Computed values

Fe13Zn3 (Amm2), (100) surface
functional: DFT-r2SCAN
surface formation energy: 2.02 J m⁻²

Li₃Nb₃TeO₁₂ (P1, #1)
functional: DFT-r2SCAN
optical dielectric constant: 4.89
lowest optical phonon frequency ω_opt(Γ): 94 cm⁻¹
frequency of the highest optical mode at the Γ point (LO–TO splitting included): 917 cm⁻¹
lowest polar transverse optical phonon frequency ωTO: 94 cm⁻¹
Δn(0): 0.42

TbMn₄Si₂(130) surface (Cmmm, #65)
functional: DFT-r2SCAN
surface formation energy: 1.56 J m⁻²

half-Heusler GdNiSb
functional: r²SCAN with the gap of HSE06, with independent particles
k (film, λ = 193 nm): 2.53
real part of the film's complex refractive index at 193 nm: 1.83
absorber thickness for OD = 3 at λ = 193 nm: 42 nm

B1 yttrium nitride
functional: self-consistent phonons (a learned potential corrected by r²SCAN, on DFT's structure as the potential relaxed it when warm)
dynamical stabilization temperature (SCPH, r2SCAN-corrected potential): 0.0 K
lattice anharmonicity σ at 600 K (SCPH with an r²SCAN-corrected force field, zero-point effects omitted): 0.23
static frequency of the softest cell-doubling mode at 600 K (SCPH, r2SCAN-corrected potential): 132 cm⁻¹
static-limit frequency of the softest q = 0 optical phonon at 600 K from SCPH with a machine-learned force field corrected to r²SCAN: 225 cm⁻¹
static frequency of the softest zone-centre optic mode, when that mode is polar, from SCPH at 600 K using an r²SCAN-corrected interatomic potential: 225 cm⁻¹
lowest static phonon frequency in the supercell at 600 K (SCPH, r2SCAN-corrected potential): 82 cm⁻¹

In₂TeSe (R3m, #160)
functional: DFT-r2SCAN
calculated minimum direct band gap: 0.66 eV

Mn₄Ta₂O₉ (P-3c1, #165)
functional: DFT-r2SCAN
formation energy: -2.53 eV/atom

V₅C₂ (C2/c, #15)
functional: DFT-r2SCAN
cell volume per atom: 10.6 Å3/atom

beta-sodium metavanadate
functional: Boltzmann equation in r²SCAN
relative coherence contribution to the lattice thermal conductivity at 300 K (BTE, r2SCAN): 19.23 %
κL anisotropy (max/min) at 300 K from the r²SCAN phonon BTE: 4.16
minimum over directions of the r2SCAN lattice thermal conductivity (LTC) at 300 K: 0.95 W/(m·K)
average phonon linewidth-to-frequency ratio at 300 K from the Boltzmann transport equation with r2SCAN: 5.25 %
r2SCAN BTE lattice thermal conductivity at 300 K, averaged over x, y and z: 2.05 W/(m·K)

Ho₁₀In₃Bi₃ (P-62m, #189)
functional: r²SCAN+rVV10
second-highest principal plasma energy divided by the highest: 1
solar absorptivity of a planar surface: 51 %
light transmittance τv of a layer of thickness 10 nm under daylight illumination: 28 %
localized surface plasmon resonance quality factor −ε1/ε2 at 1550 nm: 0.00
optical reflectivity at a wavelength of 1550 nm: 57 %
difference in %R between polarizations (λ = 1550 nm): 2 points

terbium monobromide (R-3m, #166)
functional: optB86b-vdW
remark: 4f moments left out
site magnetic moment (max.): 0.13 Bohr magnetons
Js: 0.00 T
FM stabilisation energy against the most favourable competing order: -7 meV per magnetic atom

Fe14CoAl (Cmmm), (010) surface
functional: DFT-r2SCAN
surface formation energy: 2.50 J m⁻²

Tc2N (P63/mmc)
functional: DFT-r2SCAN
300 K resistivity of 8-nm-wide square nanowires from r2SCAN, corrected for spin-orbit interaction where applicable: 28.6 μΩ·cm
Drude relaxation time at 300 K: 6.76 fs
r2SCAN Ziman electron-phonon resistivity at 77 K, SOC-corrected where applicable: 2.15 μΩ·cm
ħω_p (r²SCAN): 5.35 eV
phonon-limited TCR at 300 K (r2SCAN, including any SOC correction): 0.422 % per K
maximum-to-minimum directional resistivity ratio from r2SCAN with any spin-orbit coupling correction: 1.14

MnSc₄S₇ (Cm, #8)
functional: DFT-HSE06
calculated minimum direct band gap: 1.65 eV

BaSr₈Ca₄ (I4/m, #87)
functional: DFT-r2SCAN
elastic shear modulus: 7 GPa
modulus of elasticity in tension: 17 GPa

magnesium germanium arsenide (I-42d, #122)
functional: r²SCAN+rVV10
LTC in the direction of easiest heat flow at 300 K from the phonon Boltzmann equation at the r2SCAN level: 15.93 W/(m·K)

Y₄GeS₃ (I4/mmm, #139)
functional: DFT-r2SCAN
cell volume per atom: 22.3 Å3/atom

Nb5S4 (I4/m)
functional: DFT-r2SCAN
cell volume per atom: 17.3 Å3/atom

Ag₂CdGeSeS₃ (Cm, #8)
functional: a fit to the RPA's screening (on r²SCAN's bands)
screening wave vector: 1.24 Å⁻¹

Nb₈TlC₄ (C2/m, #12)
functional: phonons alone in r²SCAN, at 300 K
electronic mean free path ℓ at T = 300 K calculated with r²SCAN: 3.4 nm

HfFe6Ge6 (P6/mmm), (10-11) surface
functional: DFT-r2SCAN
vacuum work function: 4.59 eV

Mg5SeS4 (C2/m)
functional: DFT-r2SCAN
magnetization M: 0.00 Bohr magnetons per atom

ScZrCoSi₂ (C2/m, #12)
functional: r²SCAN, from the optical spectrum
intraband plasma energy ħω_p: 2.51 eV

PrGeO (R-3m)
functional: DFT-HSE06
remark: 4f levels left out
calculated Eg: 1.21 eV

La₄InSb₂ (I-42d, #122)
functional: r²SCAN+rVV10
a* minus b* in the CIE L*a*b* colour space: -5.9

BeSnAsP (Cc, #9)
functional: r²SCAN, from the elastic constants
polycrystalline P-wave velocity VP: 5.52 km/s
shear-wave speed in the polycrystal: 3.31 km/s
Debye temperature θD calculated from elastic constants: 392 K

Sc₂CuSe (Cmcm, #63)
functional: DFT-r2SCAN
elastic shear modulus: 47 GPa
modulus of elasticity in tension: 119 GPa

orthorhombic MgGeN2 (Pna21)
functional: DFT-HSE06
magnetization M: 0.00 Bohr magnetons per atom

Zr₃TiO₈ (I-42m, #121)
functional: DFT-HSE06
calculated minimum direct band gap: 5.20 eV

cubic spinel cadmium indate
functional: a fit to the RPA's screening (on r²SCAN's bands)
screening wave vector: 1.37 Å⁻¹

RhZn₆(20-1) surface (C2/c, #15)
functional: r²SCAN+rVV10
vacuum work function: 4.68 eV

Tl₂BaO₂ (R-3m, #166)
functional: DFT-r2SCAN
incompressibility: 29 GPa